Simulation summary

HSE06 gives a (11-20)-oriented surface of LaBaTe2 in No. 166 (11.6 Å thick film) (remark: doubtful: it includes the strain energy of another functional's geometry) a γ_surf of 0.59 J m-2.
PBEsol predicts that the (101) surface of Rh4Ni in I4/mmm (7.9 Å film) has a γ_surf of 2.81 J m-2.
r²SCAN gives a (100)-oriented surface of Cu2Co5 in No. 71 (3.7 Å thick film) a γ_surf of 2.34 J m-2.
vdW-DF-C09 predicts that the (110) surface of MgZrRhIn in F-43m (7.0 Å film) (remark: doubtful: it includes the strain energy of another functional's geometry) has a γ_surf of 1.72 J m-2.
PET-OMat-S (machine-learned potential) gives a (11-20)-oriented surface of Cu3Ag2Pt in No. 160 (4.1 Å thick film) a γ_surf of 1.33 J m-2.
HISS predicts that a (001)-oriented surface of PtSbAs in No. 14 (9.4 Å thick film) (remark: doubtful: it includes the strain energy of another functional's geometry) has a γ_surf of 0.96 J m-2.
HSE06 predicts that a (10-10)-oriented surface of AlMn2O6 in No. 162 (12.2 Å thick film) (remark: doubtful: it includes the strain energy of another functional's geometry) has a γ_surf of 1.70 J m-2.
r²SCAN gives the (001) surface of Ca8Y in I4/mmm (5.4 Å film) a γ_surf of 0.53 J m-2.
r2SCAN+rVV10 gives a (10-10)-oriented surface of Al3Ga2PdMg3 in No. 189 (17.8 Å thick film) (remark: doubtful: it includes the strain energy of another functional's geometry) a γ_surf of 1.21 J m-2.
r²SCAN gives the (10-10) surface of ScAg2InO4 in P-3m1 (11.2 Å film) a γ_surf of 0.84 J m-2.
PBEsol predicts that the (100) surface of TiNiGeSi in Pmn21 (3.8 Å film) has a γ_surf of 1.44 J m-2.
PBEsol gives a (010)-oriented surface of Lu2S2Te in No. 71 (10.4 Å thick film) a γ_surf of 0.45 J m-2.
LDA predicts that a (110)-oriented surface of Cu4AuSc5 in No. 123 (9.2 Å thick film) (remark: doubtful: it includes the strain energy of another functional's geometry) has a γ_surf of 1.46 J m-2.
HSE06 gives the (101) surface of Ta4FeRh in P4/mcc (3.9 Å film) (remark: doubtful: it includes the strain energy of another functional's geometry) a γ_surf of 2.77 J m-2.
optB86b-vdW predicts that the (100) surface of SrAu2Zn2 in I4/mmm (4.2 Å film) (remark: doubtful: it includes the strain energy of another functional's geometry) has a γ_surf of 0.96 J m-2.
HSE06 predicts that a (100)-oriented surface of NiNbSi2 in No. 129 (3.5 Å thick film) (remark: doubtful: it includes the strain energy of another functional's geometry) has a γ_surf of 2.37 J m-2.
optB88-vdW gives a (010)-oriented surface of Sc5PS4 in No. 71 (10.3 Å thick film) (remark: doubtful: it includes the strain energy of another functional's geometry) a γ_surf of 0.87 J m-2.
r2SCAN+D4 gives a (100)-oriented surface of InAgBaP2 in No. 12 (12.9 Å thick film) a γ_surf of 0.46 J m-2.
r2SCAN+SOC gives a (101)-oriented surface of Ag5ZrMg4 in No. 123 (12.4 Å thick film) (remark: doubtful: it includes the strain energy of another functional's geometry) a γ_surf of 1.21 J m-2.
r²SCAN predicts that a (110)-oriented surface of Ag3IrY4 in No. 123 (9.9 Å thick film) has a γ_surf of 1.05 J m-2.
r²SCAN gives a (11-20)-oriented surface of TaZr2C2N in No. 156 (6.5 Å thick film) a γ_surf of 3.09 J m-2.
vdW-DF-cx predicts that a (10-11)-oriented surface of Sn4Rh3 in No. 166 (10.5 Å thick film) (remark: doubtful: it includes the strain energy of another functional's geometry) has a γ_surf of 1.25 J m-2.
HSE06 gives a (100)-oriented surface of SnAuCu in No. 139 (8.2 Å thick film) (remark: doubtful: it includes the strain energy of another functional's geometry) a γ_surf of 0.82 J m-2.
HSE06 gives a (101)-oriented surface of RhNb2 in No. 140 (8.0 Å thick film) (remark: doubtful: it includes the strain energy of another functional's geometry) a γ_surf of 2.58 J m-2.
PBEsol predicts that a (100)-oriented surface of Ba2Ca2SbBiS in No. 107 (7.8 Å thick film) has a γ_surf of 0.70 J m-2.
r²SCAN gives a (100)-oriented surface of Cu2PuSi2 in No. 139 (7.9 Å thick film) (remark: not the ground state; doubtful: the cell isn't fully relaxed) a γ_surf of 1.72 J m-2.
PET-OMat-S (machine-learned potential) gives a (010)-oriented surface of InBi3Te6 in No. 36 (7.6 Å thick film) a γ_surf of 0.13 J m-2.
PET-MAD-S 1.6 (machine-learned potential) gives a (110)-oriented surface of BiCa in No. 123 (7.9 Å thick film) a γ_surf of 0.52 J m-2.
PET-OMAD-S (machine-learned potential) predicts that the (100) surface of SrZn3 in C2/m (6.1 Å film) has a γ_surf of 0.56 J m-2.
LDA predicts that a (001)-oriented surface of MoTi2C3 in No. 62 (9.1 Å thick film) (remark: doubtful: it includes the strain energy of another functional's geometry) has a γ_surf of 3.75 J m-2.
SOGGA gives a (010)-oriented surface of Y6C2NTe3 in No. 12 (11.3 Å thick film) (remark: doubtful: it includes the strain energy of another functional's geometry) a γ_surf of 1.33 J m-2.
HISS predicts that a (010)-oriented surface of PtIrGe2 in No. 11 (5.5 Å thick film) (remark: doubtful: it includes the strain energy of another functional's geometry) has a γ_surf of 1.82 J m-2.